At the DFT-r2SCAN level, an ordered alloy with Ni on 1 of 16 Ru sites in Ru (space group P63/mmc, #194) (neutral Ru15Ni cell of symmetry P-6m2) shows a mean lattice constant a (of the host's cell) of 2.694 Å and a mean lattice constant c (of the host's cell) of 4.243 Å.

At the DFT-PBEsol level, an ordered alloy with S on 1 of 16 Cu sites in Cu (space group Fm-3m) (neutral Cu15S cell of symmetry Im-3m) shows a mean lattice constant a (of the host's cell) of 3.584 Å.

At the DFT-PBEsol level, an ordered alloy with S on 1 of 16 Ge sites in Ge (space group Fd-3m, #227) (neutral Ge15S cell of symmetry R3m) shows a mean lattice constant a (of the host's cell) of 5.705 Å.